[PBEsol] CaTi2ZrO6 [Fm-3m]: mean density of states in a window of roughly ±0.2 eV centred on EF = 0.526 states/eV per atom
[vdW-DF-C09] HfV2O6 [C222]: mean density of states in a window of roughly ±0.2 eV centred on EF = 0.253 states/eV per atom, spin polarisation of the electronic states near the Fermi level = 90.55 %, highest spin magnetic moment among all atomic sites = 0.919 Bohr magnetons
[LDA] Fe2C [Pnnm], +3% biaxial strain in the (100) plane: mean density of states in a window of roughly ±0.2 eV centred on EF = 0.774 states/eV per atom, spin polarisation of the electronic states near the Fermi level = -57.70 %, highest spin magnetic moment among all atomic sites = 1.801 Bohr magnetons
[rSCAN] MnFePt2 [Pmmm] (remark: not the ground state): mean density of states in a window of roughly ±0.2 eV centred on EF = 0.466 states/eV per atom, average vF = 5.626 10⁵ m/s, spin polarisation of the electronic states near the Fermi level = -50.73 %, highest spin magnetic moment among all atomic sites = 4.102 Bohr magnetons